{"formula": "N2O", "sg": "Pnma", "case": "at 8 GPa", "xc": "DD-RSH-CAM", "theoretical Eg [eV]": 9.85}
{"formula": "W2Ru3Ni", "sg": "Cm, monoclinic", "case": "+2.4% biaxial strain in the (100) plane, other dimensions held", "xc": "PET-MAD-S 1.6 (machine-learned potential)", "strain energy per atom [meV atom⁻¹]": 27.30, "average of the two in-plane principal stresses (tension taken as positive) [GPa]": 12.63}
{"formula": "rhombohedral LaFeO3", "sg": "R-3c", "case": "+2% uniaxial strain along [11-20]", "xc": "GGA-PBEsol", "remark": "doubtful: the cells may differ in a second way, such as a distortion that only some of them made, so their differences needn't come from the stated change", "theoretical Eg [eV]": 0.00}
{"formula": "HfSn2", "sg": "Cmcm", "xc": "r²SCAN", "V/N [A^3/atom]": 22.7}
{"formula": "HfTi2Zn3", "sg": "P4/mmm, tetragonal", "xc": "LDA", "V/N [A^3/atom]": 15.1}
{"formula": "Sn2WMoSe8", "sg": "P3m1", "xc": "r²SCAN+rVV10", "heat of formation [eV per atom]": -0.31}
{"formula": "Zr2Hf4TaMoGe4", "sg": "I4mm", "xc": "GGA-PBEsol", "remark": "without LO-TO splitting", "maximum zone-center phonon frequency (no LO-TO splitting) [cm⁻¹]": 264}
{"formula": "Nb2CSe2", "sg": "R-3m, rhombohedral", "case": "+1% biaxial strain in the (0001) plane", "xc": "rev-vdW-DF2", "V/N [A^3/atom]": 17.5}